| crystal | symmetry | case | method | remark | result |
|---|---|---|---|---|---|
| adsorbed H atom on CoSi(100) with mixed Co–Si termination | - | - | rev-vdW-DF2 | - | sum of net atomic Bader charges over the adsorbate -0.46 e; work-function difference between the surface with and without the adsorbate, one adsorbate per 1.17 nm² 0.04 eV; wavenumber of the stiffest harmonic adsorbate mode 1392 cm⁻¹ |
| amorphous In-Ga-O with In:Ga = 1:5 | - | O vacancy holding one H (charge 0; with one electron trapped on metals) | LAK on r2SCAN geometries | not checked against measurements; a learned potential made the glass; such forms are almost never the stable ones; some sites may ionize in a larger cell; some sites aren't minima in HSE06 | square root of the second central moment of the full In, Ga and H EPR hyperfine pattern (mean over 13 sites) 286.2 mT; smallest overall electron spin resonance rms line width due to In, Ga and H hyperfine structure among 13 sites 119.6 mT; SD of the complete ESR hyperfine pattern from In, Ga and H (maximum of 13 sites) 676.6 mT; 1σ spread among 13 sites in the standard deviation of the whole electron spin resonance pattern due to indium, gallium and hydrogen hyperfine splittings 188.3 mT |
| InP | F-43m | under [100] uniaxial tensile stress | PBEsol | - | σ_true (tension, ε = 30%) 17.9 GPa; σ_true (tension, ε = 32.5%) 18.1 GPa; σ_true (tension, ε = 35%) 17.7 GPa |
| amorphous phase of In-Ga-Zn-O with 1:1:2 cation stoichiometry | - | In atom (bonded to 5 O at 2.04 to 2.29 Å), quenched structure 4, no defects | LAK on r2SCAN geometries | such values missed their lab check, which had only other elements; a learned potential made the glass | ¹¹⁵In quadrupolar coupling constant C_Q -252 MHz |
| (0001)-oriented β-Si3N4 covered by NH2 and NH species at respective areal densities of 6.0 and 6.0 per nm² | - | etch step (*N)2GeF2 + HCl(g) → (*N)GeClF2 + *NH (HCl breaking the Ge-N back bond; once the site has reacted with 1 HF; Ge in place of the reacting Si atom; the site also has a dative bond to *NH2), simulation box with 1.50 nm² in-plane area | r2SCAN+rVV10 | - | slab valence band maximum (VBM) including surface states, relative to vacuum, before reaction -4.73 eV; E_LUMO − E_vac of the slab before reaction -0.80 eV |
| zincite (ZnO) | - | nitrogen in an interstitial position (N_i), total magnetic moment 1 μB for q = +2 and 2 μB for q = +1, metastable configuration at q = +2 | DD-r2SCAN | one charge is never the lowest (negative U); such values missed their lab check | 1D effective phonon energy ħΩ, charge +2, +2/+1 CCD 24 meV; energy released on relaxing charge state +1 from the equilibrium geometry of charge state +2 to its own 1.49 eV; Huang–Rhys factor in charge state +1, starting from the geometry of charge state +2 51; 1D effective phonon energy ħΩ, charge +1, +2/+1 CCD 27 meV; full width at half maximum of the emission band at 0 K for electron capture at charge +2 0.52 eV |
| bare W(110) | - | reaction Hf(NMe2)4 → Hf(NMe2)3* + NMe2* (Hf(NMe2)4 = tetrakis(dimethylamido)hafnium) at a full inhibitor layer of iodoethane (bound by EtI → C2H4* + I* + ½ H2; 2.7 per nm²), less one molecule per cell,, 1.48 nm² cell | optB88-vdW//r2SCAN+rVV10 | not checked against measurements; the inhibitors move aside, over an unknown barrier; the reference layer relaxed to a lower form | reaction energy before product desorption, relative to the separated reactants -0.47 eV |
| clean Mo(110) surface | - | reaction MoO2(acac)2 → C10H13MoO6* + H* (by C-H scission; MoO2(acac)2 = bis(acetylacetonato)dioxomolybdenum) at a full inhibitor layer of bis(dimethylamino)dimethylsilane (bound by SiMe2(NMe2)2 → SiC6H17N2* + ½ H2; 2.0 per nm²), less one molecule per cell,, lateral cell area 1.54 nm², under 10 Pa of gas | transition-state theory on rev-vdW-DF2//r2SCAN+rVV10 | not checked against measurements; with estimated vibrations | Arrhenius parameter Ea for the rate constant from the adsorbed state at 250 °C 0.66 eV; log10(k/s⁻¹) from the adsorbed state at 250 °C 6.7; log kb (base 10, backward reaction, s⁻¹) at 250 °C 5.9; log10 of the reactive sticking coefficient at 250 °C 0.0 |
| rock-salt NiH | - | - | PBEsol + Boltzmann transport with electron-phonon scattering | the same calculation in r2SCAN missed its lab check | intrinsic (phonon-limited) resistivity ρ at 295 K 4.01 micro-ohm cm; EMFP at 295 K (ρλ product / phonon-limited resistivity) 17.2 nm |
| reactant complex of the gas-phase reaction Hf(N(CH3)2)4 + cyclo[NHSiH2NHSiH2] → Hf(NHSiH2NHSiH2N(CH3)2)(N(CH3)2)3 | - | singlet; second reactant: a molecular model of a silazane ring of two Si; surface modeled: silicon nitride | ωB97X-D3(BJ) | - | Hf-N bond length (bond that breaks during the reaction) 2.33 Å; bond order (Mayer) of the Hf–N bond broken on going from reactants to products 0.40; Si-N bond length (bond that breaks during the reaction) 1.73 Å; bond order (Mayer) of the Si–N bond broken on going from reactants to products 1.15; r(Hf–N) for the bond made in the reaction 4.18 Å; Mayer bond index of the Hf-N bond that the reaction creates 0.00 |
| gaseous GaCl(NEtMe) | - | name: chloro(ethylmethylamido)gallium | r2SCAN-D4//ωB97X-D3(BJ) | not checked against measurements; the ion is at best metastable | adiabatic ionization energy 7.00 eV |
| amorphous phase of In-Ga-Zn-O with 1:3:2 cation stoichiometry | - | In atom (bonded to 5 O; to 6 O without the defect; 2.59 Å from the defect) at an O vacancy (charge 0; the missing O was bonded to 3 In and 1 Ga; nearest metals Ga at 1.7 Å, In at 2.2 Å, In at 2.5 Å, In at 2.6 Å and Zn at 3.1 Å) | LAK on r2SCAN geometries | such values missed their lab check, which had only other elements; a learned potential made the glass; the sign means little, as η is near 1 | ¹¹⁵In quadrupolar coupling constant C_Q -71 MHz |
| Pt3Si | Pnma | r2SCAN structure, axes c < a < b | r2SCAN | - | ballistic conductance per unit area across the (111) plane 0.256 ×10¹⁵ S/m² |
| amorphous SiO2 with 4.1 OH per nm² | - | reaction O-H* + SiH3(NiPr2) → O-SiH2(NiPr2)* + H2 (first ligand exchange), 1.45 nm² cell | r2SCAN+rVV10 | not checked against measurements; includes a rearrangement after desorption; one patch of a glass that a learned potential made | ΔE_des (gaseous product) -0.20 eV |
| monoclinic HfO2 | - | nitrogen–nitrogen complex (N_O–N_O), charge -1, spin 1/2, on the O site with 4 Hf at a mean 2.20 Å and the O site with 4 Hf at a mean 2.20 Å, about Ci symmetry, nucleus: Hf with 6 O at 2.06 to 2.27 Å and 1 N at 2.23 Å, 2.23 Å from the atom with the most spin, mean of 2 alike | PBEsol on HSE06 geometries | this charge is never the stable one; the isotropic part lacks core polarization | isotropic component of the ¹⁷⁷Hf hyperfine tensor 16.8 MHz; axial part (A∥ − A_iso)/2 of the ¹⁷⁷Hf hyperfine tensor 3.30 MHz |
| interstitial N atom at the Ti(0001)/CoSi2(111) coincidence interface with Si termination on the CoSi2 side | - | solute coverage 1 atom per 0.86 nm², 7:12 coincidence cell, 10.9° rotation, Ti strained -2.2% and -2.2% | r2SCAN | not checked against measurements; an idealized interface, with no sites tried inside the Ti; the partner has distorted; the fracture surfaces are metastable; the host has moments that may be an artifact; the interface was relaxed in a higher electronic state; the conductor would break within itself first | fracture-surface segregation energy of an interstitial solute relative to bulk CoSi2, solute on the CoSi2 side (negative if bound) -1.20 eV |
| atom of cobalt in place of silicon at the coincidence boundary between (0001)-oriented ruthenium and the Si-terminated (111) face of CoSi2 | - | 0.86 nm² per antisite atom, 7:13 coincidence of surface unit cells, 5.2° in-plane rotation, strain in Ru of 2% and 2% | r2SCAN | not checked against measurements; an idealized interface, with no sites tried inside the Ru; the antisite atom relaxes over 1 Å off that site | energy of the solute at its most stable segregation site minus that on a substitutional site in bulk CoSi2 -0.16 eV |
| Cu adatom on a pseudomorphic monolayer of Ni on Cu(111) | - | - | r2SCAN+rVV10 | not checked against measurements; the added element's arrangement is assumed | lowest-barrier direction's hop activation energy 0.067 eV |
| the gas-phase reaction InH2Cl → InH + HCl | - | - | r2SCAN-D4//PBE0-D3(BJ) | not checked against measurements | ΔH^‡(298 K), single step 163.1 kJ mol⁻¹ |
| Al2Y | Fd-3m | aluminum interstitial (Al_i), non-split, open-site interstitial, lowest E_f of those found | PBEsol + dilute-defect thermodynamics | not checked against measurements | apparent defect formation energy at 300 °C, stoichiometric composition 3.67 eV; apparent defect formation energy at 300 °C, 0.2 at.% excess Al 3.10 eV; apparent defect formation energy at 300 °C, 0.2 at.% excess Y 4.24 eV |
| reaction WOCl4(g) + 10 SiH3Cl(g) → WSi2(s) + 7 SiCl2(g) + SiO(g) + 15 H2(g) | - | - | RPBE//rev-vdW-DF2 | this method missed its lab check, putting depositions too far uphill | reaction energy from total electronic energies 7.90 eV; ΔrG at 200 °C, pi = 1 bar for every gas -0.01 eV; ΔrG at 300 °C, pi = 1 bar for every gas -1.48 eV; ΔrG at 400 °C, pi = 1 bar for every gas -2.96 eV |
| gas-phase reaction Sr(EtCp)2 → Sr(EtCp) + EtCp | - | - | a collision-limit estimate on r2SCAN-D4//PBE0-D3(BJ) | not checked against measurements | log10 k∞ (s⁻¹), upper bound, 200 °C -19.0; log10 k∞ (s⁻¹), upper bound, 300 °C -12.1; log10 k∞ (s⁻¹), upper bound, 400 °C -7.3 |
| W_Ir defect 3.8 Å below the Ir(100) surface | - | - | BEEF-vdW on rescaled rev-vdW-DF2 geometries | the same calculation in rev-vdW-DF2 missed its lab check on pure metals; the real surface reconstructs, unlike this one | energy to replace one iridium atom with tungsten using the elemental solids as reservoirs -0.92 eV |
| D023-ZrGa3 | I4/mmm | r2SCAN structure | HSE06 | - | ρ₀λ product along a (constant mean free path approximation) 15.2 ×10⁻¹⁶ Ω m²; resistivity–mean free path product for transport along c, constant-λ approximation 33.3 ×10⁻¹⁶ Ω m²; product of bulk resistivity and electron mean free path ρ0λ (constant λ, conductivity averaged over directions) 18.6 ×10⁻¹⁶ Ω m² |